{"formula": "Mo(110) (clean surface)", "case": "surface Mo atom (bonded to 10 Mo, and to 2 C and N of the adsorbate; level with the adsorbate-free surface's top heavy atom) beside the adsorbed product of the step aniline → NHPh* + H* (aniline dissociates at a bond to H), 0.89 nm⁻² coverage", "xc": "r2SCAN ΔSCF on r2SCAN+rVV10 geometries", "remark": "its lab check passed, but had no case like this; the product may have lower forms", "binding energy of the Mo 3d5/2 photoemission line (zero at the Fermi level, calibrated using one measured line) [eV]": 227.77, "XPS chemical shift of Mo 3d5/2 from the substrate component [eV]": -0.13, "Mo 3d5/2 initial-state shift vs. the substrate line [eV]": -0.04, "final-state contribution to the Mo 3d5/2 core-level shift relative to the substrate peak [eV]": -0.09}